tetragonal moly disilicide (space group I4/mmm, no. 139), Sb interstitial migration by PBEsol on r²SCAN geometries (remark: not checked against measurements; may not be converged with the cell's size) → dissolution energy of Sb at the rate-limiting saddle point (reference: bulk antimony) 10.26 eV
AlF3···CH3SH precursor complex on the gas-phase protolysis pathway to Al(CH3S)F2 + HF, spin multiplicity 1 by r²SCAN-D4//ωB97X-D3(BJ) (remark: not checked against measurements) → relative enthalpy at 298 K (vs. separated reactants) -111.4 kJ/mol
amorphous multicomponent oxide with In, Ga and Zn cations in a mole ratio of 1:3:6, O atom (bonded to 1 In and 2 Zn; to 1 In and 3 Zn without the defect; 1.85 Å from the defect) at an O vacancy (charge +2; the missing O was bonded to 2 Ga and 1 Zn; nearest metals Ga at 1.8 Å, Zn at 1.9 Å, Ga at 2.7 Å, In at 3.1 Å and Zn at 3.1 Å) by HSE06 on r²SCAN geometries (remark: such values missed their lab check; a learned potential made the glass) → ¹⁷O QCC (C_Q) 4.62 MHz
zinc-blende ZnS (space group F-43m, no. 216), Ta in an interstitial position by r²SCAN with HSE06 band edges (remark: a lower state may be missing; a further charge may be stable) → q_min (lowest stable charge state) -1 e
A-lanthanum sesquioxide, Y–Hf complex (Y_La–Hf_La), charge 0, spin 1/2, about C1 symmetry, nucleus: La with 7 O at 2.37 to 3.14 Å, with the most spin by PBEsol on HSE06 geometries (remark: the isotropic part lacks core polarization) → ¹³⁹La Fermi contact hyperfine coupling 60.9 MHz, anisotropic ¹³⁹La hyperfine coupling constant b (A∥ = a + 2b) 7.93 MHz
beta-gallium sesquioxide (space group C2/m, no. 12), Zn–Ti complex (Zn_Ga–Ti_Ga), charge +1, spin 1/2, on the Ga site with 4 O at a mean 1.84 Å and the Ga site with 6 O at a mean 2.00 Å, about C1 symmetry, nucleus: Zn with 4 O at 1.90 to 1.99 Å, part of the defect, 1.99 Å from the atom with the most spin by r²SCAN on HSE06 geometries (remark: the isotropic part lacks core polarization) → isotropic hyperfine coupling constant of ⁶⁷Zn -10.9 MHz, axial hyperfine parameter b(⁶⁷Zn) (where A∥ = a + 2b) -1.76 MHz
aqueous-phase oxidation of Zn(OH)(H2O)2-SH (a model cluster for ZnS) with Br2 at the Zn-S bond, 3 extra explicit H2O, [etchant] = 1 M, multistep oxidation pathway by r²SCAN-D4/SMD//B3LYP-D4 (remark: this method missed its lab check; the change with temperature is unreliable; the metal has fewer neighbors than in many solids, so may react far more easily than its film; the metal may hold too few waters; ωB97M-V's barriers on metals are below measured ones) → common logarithm of the transition-state theory (TST) rate per bond per second in 1 molar etchant at 80 °C 5.1
cubic yttrium sesquioxide (space group Ia-3, no. 206), Cu at the Y position, charge +1, spin 1/2, on the Y site with 6 O at a mean 2.28 Å, about C1 symmetry, nucleus: O with 3 Y at 2.27 to 2.37 Å, with the most spin by HSE06 → ¹⁷O Fermi contact term -43.8 MHz, axial component of the ¹⁷O hyperfine tensor, (A∥ − A_iso)/2 -124 MHz, e²qQ/h for ¹⁷O -14.8 MHz, EFG asymmetry parameter η 0.04, atomic spin population (Voronoi partitioning) 0.845 electrons, site-projected net spin of s character (PAW sphere) 0.012 electrons
the reaction Si3H8* → SiH3SiH2SiH2* + H* on Si-terminated MnP-type RhSi(011) (axes b < a < c) precovered with 10.1 F per nm², 1.58 nm² cell by optB88-vdW//rev-vdW-DF2 (remark: the same calculation in rev-vdW-DF2 missed its lab check on clean surfaces' barriers; the layer has a lower arrangement that the search missed; the surface itself rearranges; counts from the reactant's rearranged layer; may include a further rebuilding of the surface; a lower path, on which other bonds change too, may exist; the barrier may be too low, as DFT didn't follow the whole path; the clean surface was searched harder than the layer; DFT didn't follow the whole path; it binds differently on the clean surface) → E_TS(covered) − E_TS(clean), both relative to the gas phase 0.05 eV
wurtzite aluminium nitride, Zn–Zn complex (Zn_Al–Zn_Al), charge +1, spin 3/2, about Cs symmetry, nucleus: Al with 4 N at 1.87 to 1.91 Å, 1.91 Å from the atom with the most spin, mean of 2 alike, the higher in isotropic coupling's size of 2 such by HSE06 → ²⁷Al quadrupolar coupling constant 5.42 MHz, EFG asymmetry parameter η 0.49, atomic spin population (Voronoi partitioning) -0.003 electrons, site-projected net spin of s character (PAW sphere) -0.003 electrons, PAW-sphere p spin population of the atom -0.003 electrons, atomic d spin population ρ_d (PAW sphere) 0.003 electrons
single interstitial Ga atom in a-NbN, largest interstitial voids as initial sites, relaxed, arithmetic mean over sites by PBEsol on r²SCAN geometries (remark: not checked against measurements; a learned potential made the glass; an estimate, as the glass settled further at some sites) → solution energy referenced to bulk Ga 0.58 eV
one F atom on free-standing monolayer H-phase MoS2 with the closest cross-face pair of S vacancies, at its landing site by HSE06-D3(BJ) on r²SCAN+rVV10 geometries → net spin moment 1 μB, theoretical E_gap(Γ) for a sheet supercell of 79 atoms 1.07 eV
rutile SnO2(110), initially clean, with 14.0 adsorbed H per nm², 1.29 nm² supercell by r²SCAN+rVV10 (remark: a rebuilt layer, which a real surface needn't reach; electrons probably enter the slab's conduction band, so it's sensitive to the cell and method; sensitive to the slab's thickness) → mean Bader charge on the unmodified surface, lifted O bonded to 2 added H -1.26 e, ⟨q_Bader⟩ after modification, lifted surface O bonded to 2 added H -1.26 e, average length of the intact O–Sn back bonds before surface modification (lifted surface O bonded to 2 added H) 1.978 Å, d_avg of uncleaved oxygen–tin back bonds once the surface is modified (lifted surface O carrying 2 added H) 2.230 Å
F at an interstitial site in amorphous In-Ga-Zn oxide (In:Ga:Zn = 1:1:2 at. ratio), at a site where it rests at charge -1 as a fluoride ion, with F bonded to Zn at 2.18 Å, Zn at 2.19 Å, In at 2.35 Å, Zn at 2.37 Å, Fermi level at the conduction band minimum, against ½F2 by HSE06 (remark: a learned potential made the glass; not checked against measurements; one site in one model) → formation energy of the defect in the -1 charge state -3.13 eV
trigonal Al3Pd2 (space group P-3m1, no. 164), vacancy–N complex (V_Al–N_i), V_Al on the 1a site by RPBE (remark: not checked against measurements; a lower pair with a displaced host atom isn't counted; only metastable, as the same atoms are lower as a pair) → ΔE_f relative to the most stable N site (Pd-rich limit set by E_f = 0 for a native defect) 1.82 eV, ΔE_f relative to the most stable N site (Al-rich limit set by E_f = 0 for a native defect) 2.96 eV, defect formation energy relative to the lowest-energy N site, with chemical potentials halfway between their extremes 2.23 eV
hexagonal pentatitanium trisilicide (space group P6_3/mcm, no. 193), He in an interstitial position, ground-state configuration, He adjacent to 3 Ti by r²SCAN → He Bader charge -0.18 e, QTAIM atomic basin volume of He 5.0 Å³